First-principles data

cubic TiBaO₃ by GW (G₀W₀@PBE) => calculated band gap Eg 3.00 eV [experiment: band gap 3.41 eV (thermal gap from high-temperature equilibrium conductivity (above 600 C), conductivity minimum vs PO2)]